DFT results

the gas-phase reaction Ru(tmm)(CO)2 + Si(OH)3(Si(OH)3) → Ru(Si(OH)3)2(tmm)(CO)2, second reactant: a molecular model of an oxygen vacancy, which is an Si-Si bond; surface modeled: silica; tmm: trimethylenemethane; ωB97X-D3(BJ); activation entropy at 298 K and 1 bar (from separated reactants, singlet path) -206.4 J/(mol K); zero-point contribution to the activation enthalpy (from separated reactants, singlet path) 4.8 kJ/mol